First-principles data

Q: What does r2SCAN give for CaVO$_{2}$ (R$\bar{3}$m, #166) (remark: not the ground state; without LO-TO splitting)?
A: The ω$_{max}$(Γ) is 471 cm-1.